First-principles data

r2SCAN predicts that In substituting for Cu (site 1 of 2) in Cu3AsS4 (I-42m) (1 in 12) has a lattice parameter a of 5.342 Å, a c lattice constant of 10.61 Å, an average bond length at the dopant site (4 nearest neighbors) of 2.481 Å and a per-atom volume change ΔV/V0 of 4.448 %.